First-principles data

Within DFT-r2SCAN, WMo3P6Sb2 (Cm) is found to have a mean density of states in a window of roughly ±0.4 eV centred on EF of 0.193 states/eV per atom.
Within DFT-r2SCAN, Cd6SnS3Se4 (Cm) (under biaxial strain of +2% in the (001) plane) is found to have a mean density of states in a window of roughly ±0.4 eV centred on EF of 0.054 states/eV per atom, an E_strain of 5.867 meV/atom and an average of the two in-plane principal stresses (tension taken as positive) of 2.241 GPa.
Within vdW-DF2, CrBi3Se6S2 (C2/m) (fixed CrSb3Se6S2 cell) is found to have a mean density of states in a window of roughly ±0.4 eV centred on EF of 0.546 states/eV per atom, a spin polarisation in the vicinity of the Fermi level of 11.08 % and a maximum spin magnetic moment on a single atom of 2.559 Bohr magnetons.
Within DFT-PBEsol, FrCrF6 (R-3m) (spin polarization neglected) (remark: doubtful: the average over energy may be far from the value at the Fermi level itself, and can even change the other way) is found to have a mean density of states in a window of roughly ±0.4 eV centred on EF of 1.030 states/eV per atom.
Within optB86b-vdW, Cu4CdSnS6 (P2/m) is found to have a mean density of states in a window of roughly ±0.4 eV centred on EF of 0.437 states/eV per atom.
Within HISS, Fe3B (Pnma) (under biaxial strain of +1% in the (010) plane) is found to have a mean density of states in a window of roughly ±0.4 eV centred on EF of 0.221 states/eV per atom, a spin polarisation in the vicinity of the Fermi level of -13.56 % and a maximum spin magnetic moment on a single atom of 3.002 Bohr magnetons.
Ta5NbMo6 (Immm) was studied in DFT (LDA), where its mean density of states in a window of roughly ±0.4 eV centred on EF equals 0.729 states/eV per atom.
Rh3Ni3Ru2Al8 (P4/mmm) (ordered P4/mmm structure with 67% unlike-atom pairs) was studied in r2SCAN+rVV10, where its mean density of states in a window of roughly ±0.4 eV centred on EF equals 0.357 states/eV per atom and its E − E(P4/mmm order, 50% unlike pairs) equals 12.54 meV/atom.
Within DFT-HSE06, Co3Au3Sn2 (Pm) (-2% uniaxial deformation along [010]) (remark: doubtful: the cells may be in different spin or electronic states, so their differences needn't come from the stated change) is found to have a mean density of states in a window of roughly ±0.4 eV centred on EF of 0.282 states/eV per atom and a maximum spin magnetic moment on a single atom of 1.903 Bohr magnetons.
TaV2Rh3Ni6 (C2/m) (+4.5% (100) biaxial strain, out-of-plane dimension fixed) was studied in DFT-HSE06, where its mean density of states in a window of roughly ±0.4 eV centred on EF equals 0.513 states/eV per atom, its E_strain equals 80.36 meV/atom and its average of the two in-plane principal stresses (tension taken as positive) equals 21.07 GPa.
Within rVV10, C24H12Cl4N4O2S8 (P-1) (at a pressure of 3 GPa) is found to have a mean density of states in a window of roughly ±0.4 eV centred on EF of 0.072 states/eV per atom.
PdPt3Si4 (P-1) (-4.5% uniaxial strain along [100]) was studied in DFT-HSE06, where its mean density of states in a window of roughly ±0.4 eV centred on EF equals 0.198 states/eV per atom, its E_strain equals 22.04 meV/atom and its σ (uniaxial, tension positive) equals -10.71 GPa.
La6As3PSe2 (C2/m) was studied in DFT-PBEsol, where its mean density of states in a window of roughly ±0.4 eV centred on EF equals 0.323 states/eV per atom, its Hill shear modulus equals 42.38 GPa, its E_VRH equals 107.0 GPa, its Poisson's ratio (Voigt–Reuss–Hill average) equals 0.262, its longitudinal sound speed in the polycrystalline material equals 4.602 km/s and its speed of sound (shear waves, polycrystal) equals 2.614 km/s.
Mn5S6 (P-31c) was studied in DFT-PBEsol (remark: not the ground state), where its mean density of states in a window of roughly ±0.4 eV centred on EF equals 0.729 states/eV per atom, its spin polarisation in the vicinity of the Fermi level equals -26.87 % and its maximum spin magnetic moment on a single atom equals 2.355 Bohr magnetons.
TaTi2O6 (P-31m) (ordered P-31m structure with 33% unlike-atom pairs) was studied in DFT-PBEsol, where its mean density of states in a window of roughly ±0.4 eV centred on EF equals 0.544 states/eV per atom, its spin polarisation in the vicinity of the Fermi level equals 16.72 % and its maximum spin magnetic moment on a single atom equals 0.231 Bohr magnetons.
Within PBEsol+SOC, NpSi3 (P4/mmm) (under biaxial strain of +2.4% in the (001) plane) is found to have a mean density of states in a window of roughly ±0.4 eV centred on EF of 1.037 states/eV per atom, a maximum spin magnetic moment on a single atom of 1.586 Bohr magnetons and a maximum magnitude of the site-projected orbital moment of 1.211 Bohr magnetons.
Within DFT-PBEsol, TiNb6C2N5 (Imm2) is found to have a mean density of states in a window of roughly ±0.4 eV centred on EF of 0.435 states/eV per atom.
Within DFT (LDA), BiS (P-3m1) (+2.4% shear strain between [1-100] and [0001]) (remark: doubtful) is found to have a mean density of states in a window of roughly ±0.4 eV centred on EF of 0.154 states/eV per atom.
Within vdW-DF2, CaCoRuSiGe (P4mm) is found to have a mean density of states in a window of roughly ±0.4 eV centred on EF of 0.735 states/eV per atom.
VCrGaC (P3m1) (P3m1 order with 33% unlike pairs) was studied in OFR2, where its mean density of states in a window of roughly ±0.4 eV centred on EF equals 0.775 states/eV per atom.
MnGa2Al6 (P-6) was studied in DFT (LDA), where its mean density of states in a window of roughly ±0.4 eV centred on EF equals 0.407 states/eV per atom.
Within DFT-PBEsol, Ga3Sb4BN8 (P3m1) is found to have a mean density of states in a window of roughly ±0.4 eV centred on EF of 0.253 states/eV per atom.
Mg3HfIr8 (P3m1) was studied in MS-B86bl, where its mean density of states in a window of roughly ±0.4 eV centred on EF equals 0.627 states/eV per atom.
Within DFT-r2SCAN, Ge3Bi6SbAs2 (C2/m) is found to have a mean density of states in a window of roughly ±0.4 eV centred on EF of 0.498 states/eV per atom.
Within HSE06+D3(BJ), WReS2Te2 (Cm) (at a pressure of 2 GPa) is found to have a mean density of states in a window of roughly ±0.4 eV centred on EF of 0.114 states/eV per atom.
Within DFT-PBEsol, RhPdIn2 (P4/mmm) (ordered P4/mmm structure with 67% unlike-atom pairs) (remark: doubtful) is found to have a mean density of states in a window of roughly ±0.4 eV centred on EF of 0.466 states/eV per atom and a total energy with respect to the Fm-3m-ordered phase of -12.59 meV/atom.
Within r2SCAN+rVV10, NbMoSeTe3 (P-6m2) is found to have a mean density of states in a window of roughly ±0.4 eV centred on EF of 0.519 states/eV per atom.
AuSnSb (P4_222) was studied in optPBE-vdW, where its mean density of states in a window of roughly ±0.4 eV centred on EF equals 0.435 states/eV per atom.
Pd3Te8 (R-3) (+2.4% uniaxial strain along [0001]) was studied in mTASK, where its mean density of states in a window of roughly ±0.4 eV centred on EF equals 0.469 states/eV per atom.
Within SCAN, Mg2NiS4 (Imma) is found to have a mean density of states in a window of roughly ±0.4 eV centred on EF of 0.444 states/eV per atom.
Pd2AuTl (P4_2/mmc) (at a pressure of 6 GPa) was studied in r2SCAN+rVV10, where its mean density of states in a window of roughly ±0.4 eV centred on EF equals 0.337 states/eV per atom.
Within MS2, HfTa2VO8 (C222) is found to have a mean density of states in a window of roughly ±0.4 eV centred on EF of 0.249 states/eV per atom, a spin polarisation in the vicinity of the Fermi level of 79.46 % and a maximum spin magnetic moment on a single atom of 2.373 Bohr magnetons.